Computed values

Task: estimate the PBEsol on rescaled r2SCAN geometries result for cleavage through a sheet of Pb on Mo sites in the (100) plane of Mo (Im-3m) (2.52 Pb per nm² or 1 per 4 primitive cells of the plane, neutral cell, cut between atomic planes 1.58 Å apart) (remark: not checked against measurements; may be of another magnetic state).
Answer: W_sep(with Pb) − W_sep(pure) per Pb atom for rigid cleavage -3.54 eV, rigid-block cohesive strength estimated at the separation of maximum traction in r2SCAN 34.7 GPa and relative change in peak traction compared with the pure crystal, estimated at the r2SCAN peak opening -17.8 %